First-principles data

Formula, Space group, System, Functional, Remark, Result
(110) CrNaK2H6 surface, "Fm-3m, No. 225", 8.5 Å film, DFT (r2SCAN), -, ionization potential 4.69 eV
(010) AlAuCaSr surface, "Amm2, No. 38", 6.5 Å film, r2SCAN+SOC, doubtful, density of states within about 0.2 eV of the Fermi level 0.859 states/eV per atom
CuBaGe3, "Fmm2, No. 42", -, DFT (r2SCAN), -, bulk modulus 66 GPa
Ti2PtAl3, Imma, "neutral O interstitial, 24-atom cell", DFT (r2SCAN), -, largest shift of a host atom 0.111 Å
HfCrCN, "P4/mmm, No. 123", "Ti replacing Hf, 1 in 8", DFT (PBEsol), -, substitution energy -0.13 eV
CrCu2Se4, "P-42m, No. 111", "two-dimensional crystal, 1 layer", rev-vdW-DF2, -, ionization potential 5.05 eV
Nb3Ba4O10, "I4/mmm, No. 139", "neutral O vacancy (site 2 of 4), 34-atom cell", DFT (r2SCAN), -, density of states within about 0.4 eV of the Fermi level 0.326 states/eV per atom
AlSCl, -, two-dimensional crystal, DFT (r2SCAN), doubtful, ionization potential 8.20 eV
zirconium germanate, "C2/c, No. 15", "In replacing Ge, 1 in 4", DFT (r2SCAN), -, net spin moment of the cell 1 μB; largest spin moment on one atom 0.118 μB
(11-20) Sn2Pb3Se2Te3 surface, "R3m, No. 160", 8.8 Å film, HSEsol, -, theoretical band gap 1.20 eV
SnHgCuAgTe4, "I-4, No. 82", "neutral Sn vacancy, 32-atom cell", DFT (r2SCAN), -, mean outward shift of the defect site's first shell of neighbours -0.308 Å; largest shift of a host atom 0.415 Å
(110) MnCrV4 surface, "P4/mmm, No. 123", 8.1 Å film, DFT (r2SCAN), -, work function 4.76 eV